First-principles data

Compound & Symmetry & System & Functional & Remark & Result & experiment \\
\hline
CaPb3 & Pm-3m & - & DFT-PBEsol & - & ρ 9.538 g/cc; mean nearest-neighbour distance 3.441 angstrom; lattice parameter a 4.866 angstrom; mean distance d_avg of the 12 nearest atoms from the Ca site 3.441 angstrom & a = 4.89 Å (L1_2) \\
HfGeSi2O8 & Pm & - & DFT-PBEsol & - & ρ 6.437 g/cc; mean nearest-neighbour distance 1.837 angstrom; lattice parameter a 4.386 angstrom; cell length b 2.867 angstrom; cell length c 8.929 angstrom; angle between the a and c axes of the conventional cell 90.01 deg & - \\
InB5P6 & Cm & - & DFT-PBE & - & ρ 3.590 g/cc; mean nearest-neighbour distance 2.011 angstrom; lattice parameter a 17.92 angstrom; cell length b 3.286 angstrom; cell length c 5.572 angstrom; angle between the a and c axes of the conventional cell 90.25 deg & - \\
MoNbTe4 & P-6m2 & - & rev-vdW-DF2 & - & ρ 7.481 g/cc; mean nearest-neighbour distance 2.768 angstrom; lattice parameter a 3.603 angstrom; cell length c 13.80 angstrom; mean distance d_avg of the 6 nearest atoms from the Nb site 2.793 angstrom & - \\
ordered LiBr0.5Cl0.5 & Imma & - & DFT-r2SCAN & - & ρ 2.912 g/cc; mean nearest-neighbour distance 2.616 angstrom; lattice parameter a 7.467 angstrom; cell length b 10.57 angstrom; cell length c 7.468 angstrom & - \\
AuAg3Sn4 & C2/m & - & DFT-PBEsol & - & ρ 9.196 g/cc; mean nearest-neighbour distance 2.792 angstrom; lattice parameter a 13.37 angstrom; cell length b 4.327 angstrom; cell length c 7.511 angstrom; angle between the a and c axes of the conventional cell 124.2 deg & - \\
HfZrNb2O8 & Pmm2 & - & PBE+D3(BJ) & - & ρ 7.460 g/cc; mean nearest-neighbour distance 2.052 angstrom; lattice parameter a 3.562 angstrom; cell length b 3.565 angstrom; cell length c 10.23 angstrom; mean distance d_avg of the 4 nearest atoms from the Nb site 2.041 angstrom & - \\
CSi7 & I-42m & - & DFT-PBEsol & - & ρ 2.537 g/cc; mean nearest-neighbour distance 2.090 angstrom; lattice parameter a 5.169 angstrom; cell length c 10.22 angstrom; mean distance d_avg of the 4 nearest atoms from the C site 1.937 angstrom & - \\
WRhCd2 & Fm-3m & - & DFT-PBE & - & ρ 12.20 g/cc; mean nearest-neighbour distance 2.828 angstrom; lattice parameter a 6.531 angstrom; mean distance d_avg of the 8 nearest atoms from the W site 2.828 angstrom & - \\
Co3Mn & Pm-3m & biaxially strained by +0.5% in the (001) plane & DFT-PBEsol & doubtful & ρ 9.529 g/cc; mean nearest-neighbour distance 2.422 angstrom; d_min(Mn–first shell) 2.422 angstrom; largest Mn–ligand distance in the first coordination shell 2.434 angstrom; ε⊥ (normal to the (001) plane) -0.465 % & - \\
Cs2FeCdGe6N6 & Fm-3m & - & DFT-PBE & - & ρ 3.205 g/cc; lattice parameter a 12.55 angstrom & - \\
CaPbHf2O6 & P4/mmm & - & DFT-PBEsol & - & ρ 8.533 g/cc; mean nearest-neighbour distance 2.208 angstrom; lattice parameter a 5.777 angstrom; cell length c 4.084 angstrom; mean distance d_avg of the 6 nearest atoms from the Hf site 2.043 angstrom & - \\
HfNbCN & P-6m2 & - & DFT-PBEsol & - & ρ 9.341 g/cc; mean nearest-neighbour distance 2.148 angstrom; lattice parameter a 3.720 angstrom; cell length c 4.412 angstrom; mean distance d_avg of the 4 nearest atoms from the Hf site 2.162 angstrom & - \\
NbFe6Pb6 & P6/mmm & - & DFT-PBEsol & - & ρ 12.00 g/cc; mean nearest-neighbour distance 2.749 angstrom; lattice parameter a 5.397 angstrom; cell length c 9.164 angstrom; average first-shell bond length around the Pb site 2.809 angstrom & - \\
BaGeO3 & P212121 & - & DFT-r2SCAN & - & ρ 5.018 g/cc; mean nearest-neighbour distance 1.926 angstrom; lattice parameter a 4.619 angstrom; cell length b 5.738 angstrom; cell length c 12.88 angstrom; minimum distance from Ba to any other atom 2.643 angstrom & BaGeO3 (hexagonal): density 4.73 g/cm³ \\
SrCuOSe & Cmcm & - & DFT-PBEsol & - & ρ 5.183 g/cc; mean nearest-neighbour distance 2.162 angstrom; lattice parameter a 4.114 angstrom; cell length b 18.14 angstrom; cell length c 4.227 angstrom; average first-shell bond length around the Se site 2.297 angstrom & - \\
MnFe2O4 & F-43m & - & DFT-PBEsol & - & ρ 5.368 g/cc; mean nearest-neighbour distance 1.907 angstrom; lattice parameter a 8.295 angstrom; mean distance d_avg of the 6 nearest atoms from the Fe site 2.036 angstrom & MnFe2O4 (spinel, Fd-3m): density 4.969 g/cm³ (X-ray) \\
Hg2SbI & P3m1 & - & DFT-PBEsol & - & ρ 8.409 g/cc; mean nearest-neighbour distance 2.893 angstrom; lattice parameter a 4.335 angstrom; cell length c 7.884 angstrom; mean distance d_avg of the 6 nearest atoms from the Sb site 2.923 angstrom & - \\
NaBeAs & P6_3/mmc & starting from the P63mc structure & DFT-PBE & - & ρ 3.093 g/cc; mean nearest-neighbour distance 2.529 angstrom; lattice parameter a 3.835 angstrom; cell length c 9.016 angstrom; minimum distance from Be to any other atom 2.214 angstrom & density 3.16 g/cm³ (Ni2In type, directly measured density), a = 3.82, c = 8.948 Å (Ni2In type, X-ray diffraction) \\
BaNbO3 & P6_3/mmc & - & DFT-PBEsol & - & ρ 6.454 g/cc; mean nearest-neighbour distance 2.223 angstrom; lattice parameter a 5.928 angstrom; cell length c 9.409 angstrom; mean distance d_avg of the 6 nearest atoms from the Nb site 2.050 angstrom & - \\
TiAl3N4 & Pm & - & DFT-PBEsol & - & ρ 3.517 g/cc; mean nearest-neighbour distance 1.902 angstrom; lattice parameter a 5.013 angstrom; cell length b 3.152 angstrom; cell length c 5.525 angstrom; angle between the a and c axes of the conventional cell 90.53 deg & - \\
CsCl-type RuSi & Pm-3m & biaxially strained by +2% in the (001) plane & DFT-PBE & - & ρ 8.234 g/cc; mean nearest-neighbour distance 2.568 angstrom; d_min(Si–first shell) 2.568 angstrom; largest Si–ligand distance in the first coordination shell 2.568 angstrom; ε⊥ (normal to the (001) plane) -1.021 % & unstrained RuSi (β, B2, Pm-3m): density 8.5 g/cm³ \\
rock-salt NaF & Fm-3m & biaxially strained by -1% in the (001) plane & DFT-r2SCAN & - & ρ 2.967 g/cc; mean nearest-neighbour distance 2.263 angstrom; d_min(Na–first shell) 2.263 angstrom; largest Na–ligand distance in the first coordination shell 2.295 angstrom; ε⊥ (normal to the (001) plane) 0.409 % & unstrained NaF (villiaumite, cubic, Fm-3m): density 2.79 g/cm³ \\
Hg7S4Se3 & R3m & - & DFT-r2SCAN & - & ρ 7.592 g/cc; mean nearest-neighbour distance 2.598 angstrom; lattice parameter a 4.273 angstrom; cell length c 73.41 angstrom; mean distance d_avg of the 4 nearest atoms from the Hg site 2.620 angstrom & - \\